| formula | symmetry | system | functional | result |
|---|---|---|---|---|
| InB2N2Sb | P3m1 | at 1.5 GPa | r2SCAN+D3(BJ) | a 2.780 angstrom; c-axis lattice parameter 10.64 angstrom; density ρ 6.669 g/cm3; average nearest-neighbor distance 1.868 angstrom; minimum distance from N to its nearest neighbors 1.610 angstrom; maximum first-shell N–neighbour separation r_max 1.665 angstrom |
| VTi2HfO8 | Pmmm | +3.6% shear strain between [010] and [001] | DFT-HSE06 | net magnetization 0.08 Bohr magnetons per atom |
| Pt3TeO6 | R3 | - | DFT-PBEsol | cell volume per atom 13.0 Å³/atom |
| H2HgSnO4 | Pmc21 | +1% biaxial strain in the (001) plane | DFT-PBEsol | cell volume per atom 11.0 Å³/atom |